Calculated properties

Task: estimate the optB88-vdW//rev-vdW-DF2 result for the dissociation of adsorbed Al(C2H5)Br into adsorbed AlBr and C2H5 on the Al-terminated Al3Ti(110) surface (remark: the same calculation in rev-vdW-DF2 missed its lab check; the top lies below the separated reactants or products).
Answer: reaction barrier measured from the adsorbed reactant 0.43 eV

Task: estimate the optB88-vdW//rev-vdW-DF2 result for decomposition of adsorbed Si(CH3)3 to adsorbed Si(CH3)2 and adsorbed CH3 on the Mo(110) surface (remark: the same calculation in rev-vdW-DF2 missed its lab check).
Answer: reaction barrier measured from the adsorbed reactant 0.55 eV

Task: estimate the RPBE//rev-vdW-DF2 result for the decomposition of adsorbed Mo(NH2)I2 to adsorbed MoI2 and NH2 over the Mo/N-terminated (001) surface of β-Mo2N (remark: the program warned about an electronic state; the barrier may be far too high, as the path may not begin at the reactant's lowest pose).
Answer: reaction barrier measured from the adsorbed reactant 0.73 eV

Q: What does r2SCAN+rVV10//rev-vdW-DF2 give for CH3NHCH2CH2N(CH3)CH3(a) → CH3N(CH3)CH2CH2NCH3(a) + H(a) on NiSi(111)-Ni/Si (remark: the same calculation in rev-vdW-DF2 missed its lab check)?
A: The reaction barrier measured from the adsorbed reactant is 0.78 eV and the TS energy vs. gas-phase reactant is -1.36 eV.